Ni₃Cu₂Al₅ (P4/mmm), (110) surface, film thickness 6.2 Å; r²SCAN (remark: doubtful: it includes the strain energy of another functional's geometry); E_surf: 1.56 J/m²
ZrSnS2Te2 (P3m1), La substituting for Zr, 1 in 4; GGA-PBEsol (remark: doubtful: it includes the strain energy of another functional's geometry); energy of substitution: -0.38 eV
KBiS₂ (R3̄m), (112̄0) surface, film thickness 6.1 Å; SevenNet-l3i5+D3(BJ) (machine-learned potential); E_surf: 0.67 J/m²
hcp Re (P63/mmc), (11-20) surface, 5.5 Å film; GGA-PBE; E_surf: 3.19 J/m²
LiMgH₃ (R3c), (112̄0) surface, film thickness 9.9 Å; revPBE (remark: doubtful: it includes the strain energy of another functional's geometry); E_surf: 0.51 J/m²
MnNiAl₂ (P4/mmm), (110) surface, film thickness 5.9 Å; GGA-PBEsol; magnetic moment per atom: 0.74 μB/atom
O3-NaScO₂ (R3̄m), (112̄0) surface, film thickness 7.9 Å; GGA-PBEsol; average distance from each atom to its closest neighbor: 2.111 angstrom; slab thickness between the outermost nuclei: 6.364 angstrom; minimum nearest-neighbour distance: 1.990 angstrom
ordered Ta₀.₂₅Nb₀.₇₅N (Imm2), neutral vacant Nb site (site 2 of 2), 32-atom supercell, referenced to the pure elements; GGA-PBEsol; E_f: 2.21 eV
Fe2P-type BaCl₂, (101̄0) surface, film thickness 13.9 Å; GGA-PBEsol; E_surf: 0.29 J/m²
Ga₂Al₃As₃Sb₂ (P1), neutral antisite Al on the Sb sublattice (next to 4 Ga), supercell of 30 atoms; GGA-PBEsol (remark: doubtful); net spin magnetic moment per cell: 0.223 μ_B; maximum site-projected spin moment: 0.024 μ_B
FeCoB (Ima2), (010) surface, film thickness 7.6 Å; GGA-PBE; average distance from each atom to its closest neighbor: 2.031 angstrom; slab thickness between the outermost nuclei: 6.570 angstrom; minimum nearest-neighbour distance: 1.812 angstrom
In₂GaAlP₄ (Pmm2); PET-OMat-S (machine-learned potential); K0: 69 GPa
Bi2SSeTe (R3m), sheet, 1 layer; RPBE+D3; cleavage energy Ecl: 0.30 J/m²
GeSi₂ (P3m1), (112̄0) surface, hydrogen-terminated film, 5.8 Å thick; GGA-PBEsol; calculated electronic band gap: 1.41 eV
Co₂NiCu (I4/mmm); SevenNet-l3i5 (machine-learned potential); VRH shear modulus G: 83.55 GPa; E_VRH: 224.6 GPa; elastic constant C11: 286.0 GPa; elastic constant C12: 214.9 GPa; elastic constant C13: 208.4 GPa; elastic constant C33: 333.1 GPa
hcp Rh (P6₃/mmc), (0001) surface, film thickness 4.4 Å; GGA-PBE; DOS within ~0.2 eV of EF: 1.931 states/eV per atom
Pb₂Mg₃As₂O₂ (I4/mmm); HSE; calculated largest energy gap near the Fermi level: 0.463 eV; calculated occupied-unoccupied gap: 0.463 eV
Al4GeO8 (C2/m), (001) surface, 7.6 Å film; GGA-PBEsol; electron affinity χ: 4.80 eV
MoSeTe (P6̄m2); DFT-LDA; calculated largest energy gap near the Fermi level: 0.519 eV; calculated occupied-unoccupied gap: 0.519 eV
CoCu (Pmmn), (001) surface, 10.0 Å film; GGA-PBEsol; E_surf: 2.16 J/m²
MoReS₄ (C2/m), freestanding sheet, 2L; PBE+D3(BJ); workfunction: 4.37 eV
MgInAlO₄ (R3m), (112̄0) surface, film thickness 8.3 Å; optB86b-vdW; ionization energy: 5.90 eV
ordered Zr₀.₅Ti₀.₅Se₂ (P2/m), La-for-Zr substitution, +2.4% biaxial strain in the (100) plane, 1/4 doping; PBE+D3(BJ); a-axis lattice constant: 5.856 angstrom; b lattice parameter: 3.700 angstrom; c-axis lattice parameter: 6.415 angstrom; average distance from the dopant site to its 6 nearest neighbors: 2.893 angstrom; change in average atomic volume: -0.092 %
LuBiV2O8 (I-4); GGA-PBE (remark: doubtful: it includes the strain energy of another functional's geometry); BiVO₄–LuVO₄ mixing energy (I41/a endmembers as reference): 6.635 meV/atom